{"compound": "strontium germanate", "space_group": "Pm-3m", "system": "substitutional Ga impurity at the Ge site", "method": "r²SCAN, against HSE06's band edges", "defect's deepest level, from the nearer band edge [eV]": 0.44, "dopant acceptor level above the valence-band top [eV]": 0.44}